Simulation summary

LDA predicts that the (110) face of VW<sub>3</sub> (No. 225) (slab thickness = 4.4 Å) has a surface energy of 3.7 J/m2. PBEsol gives the (101) face of CsCuF<sub>3</sub> (No. 127) (slab thickness = 6.7 Å) (remark: doubtful) a surface energy of 0.3 J/m2. SevenNet-0 (machine-learned potential) gives the (10-11) face of TiRh<sub>3</sub> (No. 194) (slab thickness = 9.5 Å) a surface energy of 2.2 J/m2. LDA gives the (101) face of SrMnSb<sub>2</sub> (No. 129) (slab thickness = 12.2 Å) (remark: not the ground state; doubtful: it includes the strain energy of another functional's geometry) a surface energy of 0.7 J/m2.